Computed values

DFT-r2SCAN gives a substitutional P impurity at the Te site (P(Te)) in Ti₂Te₃ (R3̄) (1 in 18) a DOS within ~0.4 eV of EF of 0.709 states/eV per atom.
HSEsol predicts that the neutral Al self-interstitial (Alᵢ) in Al₅Ru (I4/mcm) (24-atom cell) has a DOS within ~0.4 eV of EF of 0.323 states/eV per atom.